Calculated properties

With ωB97M-V/SMD//B3LYP-D4 with no outer waters, we obtain for the [Cu(C$_2$H$_3$N$_3$)(H$_2$O)$_2$]⁺ cation in water (distorted T-shaped, singlet, ligand bound by 1 ring N, protonated at ring N; ligand, in any protonation state: 1,2,4-triazole) a Cu–N(ring) Wiberg bond index of 0.26, a minimum Cu–water Wiberg bond order of 0.06 and a largest Wiberg index between copper and any aqua ligand of 0.16.